Simulation summary

| crystal | theory | ideal work of separation [J/m2] | minimum interfacial distance [Å] | Φ(WN) − Φ(MoB) [eV] |
|---|---|---|---|---|
| hexagonal WN(10-10)/α-MoB(001) stack | r²SCAN+rVV10 | 1.68 | 1.53 | 0.36 |